Simulation summary

r²SCAN on HSE06 geometries predicts that the complex formed by lithium on the aluminum site and titanium on the aluminum site (LiAl–TiAl) in aluminum nitride (charge -2, spin 1/2, about Cs symmetry, nucleus: Al with 4 N at 1.85 to 1.90 Å, 3.21 Å from the atom with the most spin, mean of 2 alike) (remark: the isotropic part lacks core polarization) has a ²⁷Al isotropic hyperfine coupling constant of 10.7 MHz and a ²⁷Al dipolar hyperfine coupling b (A∥ = a_iso + 2b) of 0.92 MHz.